Calculated properties

Task: estimate the scalar-relativistic ωB97M-V result for the Ar + As system (two neutral atoms in free space) (lowest electronic state found, relative to the separate atoms) (remark: not checked against measurements).
Answer: interaction energy (1.8 Å apart) 5.239 eV, interaction energy (2 Å apart) 3.003 eV, interaction energy (2.2 Å apart) 2.031 eV, interaction energy (2.4 Å apart) 1.432 eV, interaction energy (2.6 Å apart) 0.778 eV and interaction energy (2.8 Å apart) 0.409 eV

Q: What does ωB97M-V/SMD//B3LYP-D4 give for the aqueous cleavage of the Zn-O bond of Zn(OH)(H2O)2-OSn(OH)3 (a cluster model of an oxide of In, Ga, Zn or Sn, such as IGZO or ITO) by HF2⁻ (3 further explicit waters, etchant at 1 mol/L, a path on which the metal first binds the new group) (remark: this method missed its lab check; includes the metal's uptake of water; the metal may hold too few waters; forms with a further bridge, which can be much lower, were left out)?
A: The electronic energy of the reactant complex relative to the separated reactants is -177.3 kJ/mol, the electronic energy of the first transition state relative to the separated reactants (Zn-F forms) is -172.6 kJ/mol, the electronic energy of the first intermediate relative to the separated reactants (with the bond whole and a new group other than water on the metal) is -189.7 kJ/mol, the electronic energy of the second transition state relative to the separated reactants (Zn-F forms) is -180.2 kJ/mol, the electronic energy of the second intermediate relative to the separated reactants (with the bond whole and a new group other than water on the metal) is -197.6 kJ/mol and the electronic energy of the third transition state relative to the separated reactants (Zn-O breaks) is -166.0 kJ/mol.

Task: estimate the DD-PBE0 result for low-density a-InGaZnO4 containing one V_O, ρ = 5.24 g cm⁻³ (168-atom sample no. 5, Fermi level at the conduction band minimum, against ½O2) (remark: a learned potential made the glass; not checked against measurements; corrected for the glass's own relaxation).
Answer: formation energy at the most stable site (charge +2) 3.12 eV

Task: estimate the PBEsol on HSE06 geometries result for a substitutional Sc atom in Si (charge 0, spin 1/2, about Cs symmetry, nucleus: Si with 4 Si at 2.35 to 2.36 Å, 3.39 Å from the atom with the most spin, mean of 3 alike) (remark: sensitive to the k-mesh).
Answer: net spin on the atom (in its Voronoi cell) 0.024 electrons

Q: What does collision theory for hard spheres 5 Å across give for the gas-phase oxidative-addition reaction [Ir(acac)(CO)] + HCl → [IrH(acac)Cl(CO)] (acac: acetylacetonate) (remark: not checked against measurements; no saddle was found, and the real rate may be far lower; may be far slower at low pressure)?
A: The log10 of an upper bound on the rate constant in cm³ molecule⁻¹ s⁻¹ (100 °C, high-pressure limit) is -9.4, the log10 of an upper bound on the rate constant in cm³ molecule⁻¹ s⁻¹ (200 °C, high-pressure limit) is -9.4, the log10 of an upper bound on the rate constant in cm³ molecule⁻¹ s⁻¹ (300 °C, high-pressure limit) is -9.3 and the log10 of an upper bound on the rate constant in cm³ molecule⁻¹ s⁻¹ (400 °C, high-pressure limit) is -9.3.

Q: What does r2SCAN give for an O atom (bonded to 3 In; 3.13 Å from the defect) at an O vacancy holding two H (charge 0; as two H on metals; the missing O was bonded to 2 In, 1 Ga and 1 Zn; nearest metals In at 2.1 Å, In at 2.1 Å, Ga at 2.3 Å, Zn at 2.8 Å and Ga at 3.3 Å) in amorphous multicomponent oxide with In, Ga and Zn cations in a mole ratio of 3:1:2 (remark: not checked against measurements; a learned potential made the glass; includes a lasting rearrangement of the glass; with the core hole its sign may differ)?
A: The initial-state O 1s binding-energy shift (relative to its element's mean in the defect-free film) is -0.87 eV and the initial-state O 1s binding-energy shift (relative to the same atom without the defect) is 0.01 eV.

Task: estimate the optB88-vdW//rev-vdW-DF2 result for the reaction Ta(NH)I2* → TaI2* + NH* on N-terminated ε-TaN(10-11) (remark: this method puts whole depositions too far uphill).
Answer: reaction energy (each species adsorbed separately) 0.46 eV

Q: What does RPBE ΔSCF on r2SCAN+rVV10 geometries give for a surface Cu atom (bonded to 9 Cu, and to O of the adsorbate; 0.1 Å above the adsorbate-free surface's top heavy atom) beside intact adsorbed MeCHO on clean Cu(111) surface (coverage 1.14 per nm²)?
A: The core-level Cu 2p3/2 binding energy (from the Fermi level, calibrated to one measured line) is 932.45 eV and the core-level Cu 2p3/2 binding-energy shift (relative to the substrate's own line) is -0.36 eV.

Task: estimate the HSE06 result for one added water molecule (whole or as two hydroxyls) in amorphous In-Ga oxide (In:Ga = 1:1) (at a site beside a void where it rests at charge 0 as two hydroxyls, with O bonded to In at 2.16 Å, In at 2.31 Å, In at 2.50 Å, and O bonded to Ga at 1.95 Å, In at 2.35 Å, In at 2.38 Å) (remark: a learned potential made the glass; not checked against measurements, and a related check on crystals missed; one site in one model).
Answer: energy as two hydroxyls less that as the whole molecule -0.42 eV

Q: What does rev-vdW-DF2 give for an ordered monolayer of the sulfonic acid C6H6O3S (R-SO3H → RSO3* + H*, R = phenyl, H* on a surface anion) on clean monoclinic HfO2(-111) (remark: not checked against measurements; a small difference, which magnifies errors)?
A: The reaction energy per added molecule (on going from 2.29 to 4.58 per nm², negative if favourable) is -1.6 eV.

Q: What does transition-state theory on r2SCAN+rVV10 (no better than guessing on published processes) give for the initial uptake of tetrakis(dimethylamido)hafnium after the inhibitor bis(dimethylamino)dimethylsilane (100 Pa; a layer with a one-molecule gap in each cell wherever it stays) on bare Mo(110) versus amorphous HfO2 with 6.7 OH per nm² (precursor at 10 Pa) (remark: this method missed its lab check on sticking probabilities; first steps on ideal surfaces, not a film's selectivity; one patch of a glass that a learned potential made; this approach missed its lab check on selectivity; uptake on HfO2 may be too high; uptake on Mo(110) may be too high)?
A: The log10 of the uptake rate on Mo(110) over that on HfO2 (150 °C) is 0.0, the log10 of the uptake rate on Mo(110) over that on HfO2 (250 °C) is -0.9 and the log10 of the uptake rate on Mo(110) over that on HfO2 (350 °C) is -2.3.

Task: estimate the HSE06 result for Cu replacing In in bixbyite In2O3 (Ia-3) (on the In site with 6 O neighbours at a mean 2.19 Å, net spin 2 μB at charge 0 and 1 μB at charge -1, in a metastable form at charge 0) (remark: such values missed their lab check).
Answer: relaxation energy (charge 0, from the geometry of charge -1) 0.86 eV, Huang Rhys factor (charge 0, from the geometry of charge -1) 21, effective phonon energy (charge 0, along the 0/-1 configuration coordinate) 35 meV, relaxation energy (charge -1, from the geometry of charge 0) 0.98 eV, Huang Rhys factor (charge -1, from the geometry of charge 0) 28 and effective phonon energy (charge -1, along the 0/-1 configuration coordinate) 31 meV

Q: What does HSE06 give for a vacancy of B next to a vacancy of N in BN (F-43m) (charge -1, spin 1/2, about Cs symmetry, nucleus: B with 4 N at 1.48 to 1.60 Å, 3.04 Å from the atom with the most spin, mean of 2 alike) (remark: in a test radical the isotropic part was over 25% off the all-electron value)?
A: The isotropic ¹¹B hyperfine coupling a is -3.53 MHz and the axial ¹¹B hyperfine coupling b (A∥ = a + 2b) is 0.66 MHz.

Q: What does optB88-vdW//rev-vdW-DF2 give for NH2NH adsorbed on Mo(110) precovered with 2.3 (Cp) per nm² (1.75 nm² cell) (remark: the same calculation in rev-vdW-DF2 missed its lab check on clean surfaces)?
A: The formation energy (against NH3(g) and H2(g)) is -0.15 eV.

Task: estimate the r2SCAN+rVV10 result for a vacuum-separated Hf0.5Zr0.5O2 (011) slab containing 8 cation layers and constructed from the monoclinic structure (space group P21/c) (Hf and Zr in alternate planes, bare) (remark: not checked against measurements).
Answer: mean bond length in cation layer 1 (counted from the surface, mean of both faces) 2.069 Å, mean bond length in cation layer 2 (counted from the surface, mean of both faces) 2.128 Å, mean bond length in cation layer 3 (counted from the surface, mean of both faces) 2.131 Å and mean bond length in cation layer 4 (counted from the surface, mean of both faces) 2.136 Å

Q: What does rev-vdW-DF2//r2SCAN+rVV10 give for the reaction SiMe3(NMe2) → SiMe3* + NMe2* (opening one of the surface's Si-O bonds; SiMe3(NMe2) = (dimethylamino)trimethylsilane) on SiO2(101) in the α-cristobalite phase functionalized with Si-H groups at 4.9 nm⁻² (1.63 nm² cell) (remark: not checked against measurements)?
A: The reaction energy (from the separated reactants to the adsorbed products) is 0.95 eV.

Task: estimate the LAK on r2SCAN geometries result for a Ga atom (bonded to 4 O at 1.83 to 1.88 Å) in amorphous multicomponent oxide with In, Ga and Zn cations in a mole ratio of 5:1:6 (defect-free, quenched sample 2) (remark: such values missed their lab check; a learned potential made the glass).
Answer: quadrupole coupling C_Q of ⁷¹Ga 19.3 MHz

Task: estimate the HSE06 on r2SCAN geometries result for an O atom (bonded to 4 In at 2.07 to 2.43 Å) in amorphous In-Ga oxide (In:Ga = 3:1) (defect-free, quenched sample 3) (remark: such values missed their lab check; a learned potential made the glass).
Answer: quadrupole coupling C_Q of ¹⁷O -2.62 MHz

Q: What does PBEsol + Boltzmann transport with electron-phonon scattering give for L12 ScRh3 (remark: the same calculation in r2SCAN missed its lab check on Hall coefficients for a constant mean free path)?
A: The ordinary weak-field Hall coefficient at 295 K (negative if electron-like) is 2.01 ×10⁻¹⁰ m³/C and the phonon-limited Hall mobility at 295 K is 15 cm²/(V s).

Q: What does PBEsol + dilute-defect thermodynamics with r2SCAN vibrations give for antisite Al on the Au sublattice in AuAl2 (Fm-3m) (remark: not checked against measurements)?
A: The log10 of the equilibrium concentration per lattice site at 400 °C (stoichiometric crystal) is -9.4, the log10 of the equilibrium concentration per lattice site at 400 °C (0.2 at.% excess Al) is -2.7 and the log10 of the equilibrium concentration per lattice site at 400 °C (0.2 at.% excess Au) is -16.3.

Task: estimate the dielectric-dependent range-separated hybrid r2SCAN result for Janus 2H WSSe monolayer (no substrate) with substitutional C_S (remark: a charge is only barely stable; such values missed their lab check).
Answer: transition level above valence band (+1/0) 0.07 eV, transition level below conduction band (+1/0) 2.69 eV and transition level relative to the vacuum level (+1/0) -6.04 eV

Task: estimate the r2SCAN result for wurtzite ZnO with Be on 25% of the cation sites ((0001) film at 0% biaxial strain, one quasi-random Zn36Be12O48 cell, single domain) (remark: the same calculation in r2SCAN+rVV10 missed its lab check).
Answer: piezoelectric constant d33,f of a clamped film (along its normal) 4.07 pm/V

Q: What does r2SCAN+rVV10 give for H2O adsorbed on bare zinc-blende ZnS(110) (coverage 0.82 per nm², intact)?
A: The net Bader charge on the adsorbate is 0.02 e and the vacuum level shift on adsorption is -0.13 eV.

Task: estimate the PBE0-D3(BJ) result for gaseous Ti(C5Me5)(NEtMe)3.
Answer: shortest Ti-C distance (centre to ligand) 2.398 Å, longest Ti-C distance (centre to ligand) 2.465 Å, Ti-N distance (centre to ligand) 1.928 Å, intrinsic atomic orbital charge on the central Ti 1.30 e and Bader charge on the central Ti 2.04 e

Q: What does ωB97M-V//ωB97X-D3(BJ) give for gaseous ZnMe(OiPr) (name: isopropoxo(methyl)zinc) (remark: not checked against measurements; the ion is at best metastable)?
A: The adiabatic electron affinity is -0.20 eV and the anion vertical detachment energy is 0.90 eV.

Q: What does r2SCAN+rVV10 on rescaled r2SCAN geometries give for interstitial I in Ir (Fm-3m) (most stable site, I next to 6 Ir, I taken from HI with release of H2) (remark: not checked against measurements; the small cell strains the interstitial, raising its energy)?
A: The solution energy (without zero-point energy) is 12.79 eV and the solution energy (with zero-point energy from r2SCAN) is 12.83 eV.

Q: What does r2SCAN+rVV10 on rescaled PBEsol geometries give for adsorbed S* on the (111) facet of Pt (Fm-3m) (unreconstructed, with the A step (close-packed, with a square microfacet), on the vicinal (557) surface with terraces 13.6 Å wide, one S per 8.3 Å of step, with S at the step, in an fcc hollow, bonded to 1 Pt of the step's edge and 2 Pt of the terrace) (remark: not checked against measurements)?
A: The energy relative to its best terrace site is -0.03 eV.

Task: estimate the PBEsol on r2SCAN geometries result for Zn migration by the vacancy mechanism in NiAl (Pm-3m) (on Ni's site, paired with a vacancy of Ni, rich limits set by the pure elements or spontaneous vacancies, ignoring other compounds) (remark: the same calculation in r2SCAN missed its lab check; an upper bound; diffusion in real samples may be far faster).
Answer: activation energy of diffusion with equilibrium vacancies (Ni-rich) 3.77 eV and activation energy of diffusion with equilibrium vacancies (Al-rich) 2.65 eV

Task: estimate the r2SCAN result for Si-substituted Hf0.5Zr0.5O2 (monoclinic, P21/c) with a Si cation fraction of 6.25% (clamped to the polar phase's (001) plane at +3% biaxial strain, in its own lowest orientation, one quasi-random Hf15Zr15Si2O64 cell) (remark: not checked against measurements).
Answer: shortest edge of the pseudocubic cell 5.113 Å, middle edge of the pseudocubic cell 5.185 Å and longest edge of the pseudocubic cell 5.479 Å

Task: estimate the PW6B95-D3(BJ)//ωB97X-D3(BJ) result for the oxidative addition RhCl3(g) + HCl(g) → RhHCl4(g) (remark: the same calculation in ωB97M-V missed its lab check on activation energies; a ground state's spin is unsure).
Answer: activation enthalpy at 298 K (from separated reactants, triplet path) 89.4 kJ/mol

Task: estimate the r2SCAN+rVV10 result for aniline adsorbed on amorphous Si3N4 with 4.3 NH2 and 4.3 NH per nm² (coverage 0.86 per nm², intact) (remark: one small patch, and a learned potential made the glass; the surface is metastable, as it has a lower form).
Answer: shortest hydrogen bond (N-H···N, from the adsorbate's H to the acceptor) 2.06 Å and largest change in N-H bond length on adsorption 0.015 Å

Task: estimate the optB88-vdW//r2SCAN+rVV10 result for the reaction Mo(CO)6 → Mo(CO)5* + CO at a full inhibitor layer of methanethiol (bound by MeSH + OH* → CH3S* + H2O; 4.5 per nm²), less one molecule per cell, on amorphous Al2O3 with 7.2 OH per nm² (1.11 nm² cell) (remark: not checked against measurements; one patch of a glass that a learned potential made; the slab has a lower form).
Answer: reaction energy (from the separated reactants to the separated products) 0.62 eV